DFT results

## hexagonal Sc$_{3}$ZnN$_{2}$ (P6$_{3}$/mmc), In on the Zn site (InZn), 1 in 8
r2SCAN meta-GGA results
substitution energy E$_{sub}$: -0.93 eV

## orthorhombic mercury selenide (HgSe) (Pmn2$_{1}$), (110) surface plane, 7.8 Å film
sX-LDA results
calculated band-gap energy: 1.37 eV
experiment: bulk HgSe (F-43m): band gap = 0.0 eV (zero-gap material)

## trigonal Ru$_{3}$PtNi$_{3}$Ge$_{4}$ (P3m1), neutral interstitial O (O$_{i}$), 33-atom cell, from the pure elements
r2SCAN+rVV10 results
remark: doubtful: a reported test of magnetic order or of stability may not show what is said of it
formation energy E$_{f}$: -1.85 eV

## Ca3Sb2S4Te2 (R-3m), P substituting for S (next to 3 Ca and 3 Sb), 1 in 16
r2SCAN+D4 results
total spin magnetic moment of the cell: 1 Bohr magnetons
maximum local spin moment: 0.207 Bohr magnetons

## tetragonal MgAl$_{2}$Se$_{4}$ (I$\bar{4}$2m), As on the Se site (AsSe), 1 in 20
GGA-PBEsol results
substitution energy E$_{sub}$: 2.00 eV

## orthorhombic Ti$_{12}$Mo$_{2}$FeNi (Cmmm)
EAM (force field) results
mean atomic volume: 16.6 Å³ per atom

## trigonal GaAl$_{2}$N$_{2}$As (P3m1), neutral N vacancy (VN) (site 1 of 4), 48-atom cell, from the pure elements
DFT-LDA results
remark: doubtful: it includes the strain energy of another functional's geometry
formation energy E$_{f}$: 2.71 eV

## SrO2 (Immm), (100) surface, 10.5 Å film
TASK results
remark: doubtful
calculated min. direct gap: 2.914 eV

## tetragonal PtNi$_{2}$Cu$_{3}$Al$_{6}$ (P4mm)
HSE06 hybrid DFT results
electronic DOS in a window of about ±0.4 eV centered on the Fermi energy: 0.192 states/eV per atom

## In2Ga5P4As3 (Cm), neutral In vacancy (site 1 of 2), 28-atom cell, from the pure elements
DFT-LDA results
remark: doubtful: it includes the strain energy of another functional's geometry
formation energy E$_{f}$: 3.75 eV

## hexagonal WAl$_{5}$ (P6$_{3}$22), Mo on the W site (MoW), 1 in 6
SCAN+rVV10 results
electronic DOS in a window of about ±0.4 eV centered on the Fermi energy: 0.195 states/eV per atom

## rhombohedral potassium calcium bromide (KCaBr$_{3}$) (R$\bar{3}$), (10$\bar{1}$1) surface plane, 12.5 Å film
HSE06 hybrid DFT results
calculated band-gap energy: 5.25 eV